Simulation summary

| crystal | space group | system | method | remark | result |
|---|---|---|---|---|---|
| TiRh3In2 | P4/mmm | Ta substituting for Ti, 1 in 4 | PBEsol | - | density of states within about 0.4 eV of the Fermi level 0.617 states/eV per atom |
| Sn6GaBi | P4/mmm, tetragonal | - | PBEsol+D3 | - | density of states within about 0.4 eV of the Fermi level 0.563 states/eV per atom |
| Ru4Pd2Ni2Si5Ge3 | Cm, monoclinic | - | HSE06 | - | density of states within about 0.4 eV of the Fermi level 0.202 states/eV per atom; energy of mixing from Ru2PdNiGe4 and Ru2PdNiSi4 in the Pm structure 14.03 meV/atom |
| Co4Ni | I4/m, tetragonal | - | rev-vdW-DF2 | - | density of states within about 0.4 eV of the Fermi level 1.169 states/eV per atom; spin polarisation near the Fermi level -62.22 %; largest spin moment on one atom 1.617 μB |
| TaTi2C2Si | P-3m1, trigonal | neutral Si-on-C antisite (next to 3 Ta and 3 Ti), 48-atom supercell | MS0 | - | density of states within about 0.4 eV of the Fermi level 0.261 states/eV per atom |
| La6PSb5 | C2/m | - | r2SCAN | - | density of states within about 0.4 eV of the Fermi level 0.125 states/eV per atom |
| Zr4Co7Ge6 | Im-3m | Mn substituting for Zr, 25% Mn | EV93 | doubtful | density of states within about 0.4 eV of the Fermi level 0.490 states/eV per atom; net spin moment of the cell 4.045 μB |
| Y3GaN | Pm-3m, cubic | neutral Ga monovacancy, 40-atom supercell | optB88-vdW | - | density of states within about 0.4 eV of the Fermi level 0.587 states/eV per atom |
| VRuCoGa | F-43m, cubic | - | PBEsol | - | density of states within about 0.4 eV of the Fermi level 0.887 states/eV per atom; spin polarisation near the Fermi level 48.43 %; largest spin moment on one atom 0.682 μB |
| Rb2NbCl4Br2 | I4/mmm, tetragonal | - | TPSS | - | density of states within about 0.4 eV of the Fermi level 0.797 states/eV per atom |
| Ti3Pd5 | P4/mmm, tetragonal | Y dopant on a Pd site (next to 5 Pd and 5 Ti), 1-in-20 replacement | PBEsol | - | density of states within about 0.4 eV of the Fermi level 0.829 states/eV per atom |
| Y3RhIn3Ge2 | P-62m, hexagonal | - | GAM | - | density of states within about 0.4 eV of the Fermi level 0.378 states/eV per atom |
| Y4PtSe2S | P2/m, monoclinic | Hf dopant on an Y site (next to 2 Pt, 1 S and 3 Se), 1-in-16 replacement | PBEsol | - | density of states within about 0.4 eV of the Fermi level 0.522 states/eV per atom |
| BaGeOsO6 | P312, trigonal | neutral Cu interstitial, 27-atom supercell | PBEsol | - | density of states within about 0.4 eV of the Fermi level 0.353 states/eV per atom; spin polarisation near the Fermi level -6.04 %; net spin moment of the cell 1.021 μB |
| Mo3SnS4Se4 | P3m1, trigonal | P dopant on a S site (site 2 of 4), 1-in-12 replacement | r2SCAN | - | density of states within about 0.4 eV of the Fermi level 0.189 states/eV per atom |
| Zr3NiIrPdAl3 | P-6, hexagonal | - | LDA | - | density of states within about 0.4 eV of the Fermi level 0.477 states/eV per atom |
| LaScNi4 | F-43m | Ta substituting for Sc, 1 in 4 | HSE06 | - | density of states within about 0.4 eV of the Fermi level 0.533 states/eV per atom |
| NbIrZn | P-62m | - | r2SCAN | - | density of states within about 0.4 eV of the Fermi level 0.692 states/eV per atom |
| SrLaAg10 | Pmmm | Au substituting for Ag (site 2 of 5), 1 in 20 | HSE06 | - | density of states within about 0.4 eV of the Fermi level 0.417 states/eV per atom |
| ZrAu6Ag | C2/m, monoclinic | neutral Au monovacancy (next to 1 Ag, 8 Au and 3 Zr), 32-atom supercell | PBEsol | - | density of states within about 0.4 eV of the Fermi level 0.414 states/eV per atom |
| NbIr2Rh | P4/mmm | Zr substituting for Nb, 1 in 8 | PBEsol | - | density of states within about 0.4 eV of the Fermi level 0.484 states/eV per atom |
| AuCu4 | C2/m, monoclinic | neutral Cu monovacancy, 30-atom supercell | vdW-DF-cx | - | density of states within about 0.4 eV of the Fermi level 0.285 states/eV per atom |
| ordered W0.75Mo0.25Mn2 | P3m1, trigonal | neutral W-on-Mn antisite (site 1 of 4), 36-atom supercell | r2SCAN | - | density of states within about 0.4 eV of the Fermi level 1.199 states/eV per atom |
| ZrCuAl | P31m, trigonal | neutral Cu-on-Al antisite, 27-atom supercell | HSE03+SOC | - | density of states within about 0.4 eV of the Fermi level 0.445 states/eV per atom |
| Sr2Rh2Ga3 | C2/m, monoclinic | Ir dopant on a Rh site, 1-in-8 replacement | SG4 | doubtful: the cells may differ in a second way, such as a distortion that only some of them made, so their differences needn't come from the stated change | density of states within about 0.4 eV of the Fermi level 0.437 states/eV per atom |
| Hf2W4Mo2Si15As | Amm2, orthorhombic | - | r2SCAN | - | density of states within about 0.4 eV of the Fermi level 0.256 states/eV per atom |
| Al3C | R-3m, rhombohedral | Ge dopant on an Al site (12-fold site), 1-in-21 replacement | WC | - | density of states within about 0.4 eV of the Fermi level 0.228 states/eV per atom |
| Ti2Pt | I4/mmm, tetragonal | - | SOGGA | - | density of states within about 0.4 eV of the Fermi level 0.738 states/eV per atom |
| PdAu4In | C2/m | - | vdW-DF-C09 | - | density of states within about 0.4 eV of the Fermi level 0.316 states/eV per atom |
| La4Pt3Ag | Pmm2, orthorhombic | - | r2SCAN | - | density of states within about 0.4 eV of the Fermi level 0.772 states/eV per atom |
| PtSeTe | C2/m | In substituting for Pt (next to 6 Se), 25% In | rev-vdW-DF2 | - | density of states within about 0.4 eV of the Fermi level 0.349 states/eV per atom |
| CoNiB2 | Amm2, orthorhombic | - | PBEsol | - | density of states within about 0.4 eV of the Fermi level 0.481 states/eV per atom; energy of mixing from CoB and NiB in the Cmcm structure 4.852 meV/atom |